Computed values

(HfO2)0.452(SiO2)0.418(Al2O3)0.13 glass by r2SCAN+rVV10 (remark: a learned potential made the glass; this method failed its lab check; its conductivities tend to be low) → Allen-Feldman thermal conductivity at 600 K 0.884 W/(m·K)